{"formula": "Zr₃Pt₄P₄", "sg": "No. 121", "xc": "DFT (r2SCAN)", "hole mass (harmonic mean over directions) [m_e]": 0.291, "shear modulus (Hill average) [GPa]": 40.73, "Young's modulus (Hill average) [GPa]": 110.5, "elastic constant C11 [GPa]": 166.3, "elastic constant C12 [GPa]": 111.5}
{"formula": "Sb₄Ta₂O₁₁", "sg": "No. 2", "xc": "DFT (r2SCAN)", "hole mass (harmonic mean over directions) [m_e]": 2.411}
{"formula": "CF₄ (carbon tetrafluoride)", "sg": "No. 36", "case": "pressurized to 2 GPa", "xc": "HSE06+D3", "longest distance from C to its first shell of neighbours [Å]": 1.325, "change in volume [%]": -16.25}
{"formula": "Mn₃Si (trimanganese silicide)", "sg": "No. 194", "xc": "DFT (LDA)", "remark": "not the ground state", "density of states within about 0.2 eV of the Fermi level [states/eV per atom]": 1.504, "spin polarisation near the Fermi level [%]": 8.26, "largest spin moment on one atom [μB]": 0.329, "measured": "Mn3Si (D0_3, Fm-3m): ordered moment 0.19 μB (for Mn, 4.2 K, B/D sites)"}
{"formula": "Cu₃AsTe₄", "sg": "No. 121", "case": "[110], [001] shear strain component = +4.5%", "xc": "DFT (r2SCAN)", "mean distance to the nearest neighbour [Å]": 2.551, "shortest distance from As to its first shell of neighbours [Å]": 2.665, "longest distance from As to its first shell of neighbours [Å]": 2.733}
{"formula": "Cs₅AgO₂Te", "sg": "No. 123", "xc": "DFT (r2SCAN)", "computed band gap [eV]": 1.39}
{"formula": "Au₅Co", "sg": "No. 65", "case": "FM", "xc": "DFT (PBEsol)", "lattice constant a [Å]": 4.005, "lattice constant b [Å]": 12.02, "lattice constant c [Å]": 4.003, "density [g/cm³]": 17.98, "mean distance to the nearest neighbour [Å]": 2.792}
{"formula": "Pb₃CdSnTe₅", "sg": "No. 160", "case": "+0.8% (0001) biaxial strain", "xc": "DFT (r2SCAN)", "mean electron mass [electron masses]": 0.13}
{"formula": "hexagonal triuranium octoxide", "xc": "hybrid DFT (HSE06)", "largest spin moment on one atom [μB]": 0.586}
{"formula": "VO (vanadium monoxide)", "sg": "No. 129", "xc": "DFT (PBEsol)", "density of states within about 0.2 eV of the Fermi level [states/eV per atom]": 0.763, "mean Fermi velocity [10⁵ m/s]": 3.379}
{"formula": "PbBPO₅ (lead borophosphate)", "sg": "No. 152", "case": "+2.4% biaxial strain in (101̄0), no Poisson relaxation", "xc": "DFT (PBEsol)", "computed smallest direct gap [eV]": 4.262}
{"formula": "TiSiO₄ (titanium orthosilicate)", "sg": "No. 65", "xc": "DFT (PBEsol)", "remark": "doubtful", "static permittivity": 103.2, "measured": "Ti0.5Si0.5O2 (alloy): static permittivity 23 (sol-gel film calcined at 600 C, 0.5 kHz to 13 MHz, approximate)"}
{"formula": "Ba₄Zn₂PNAs₂", "sg": "No. 6", "case": "-1.5% biaxial strain in (001), no Poisson relaxation", "xc": "r²SCAN50", "remark": "doubtful: the step to a band edge, which was taken from another method's bands, may not hold here", "computed band gap [eV]": 3.23}
{"formula": "HfTa2VO8", "sg": "C222", "case": "at 3 GPa", "xc": "MS2", "computed band gap [eV]": 0.00}
{"formula": "C₄H₄O₂", "sg": "No. 2", "case": "pressurized to 2 GPa", "xc": "r²SCAN+D3(BJ)", "computed band gap [eV]": 3.98}
{"formula": "AlS (aluminum monosulfide)", "sg": "No. 194", "xc": "rev-vdW-DF2", "hole mass (harmonic mean over directions) [m_e]": 0.601}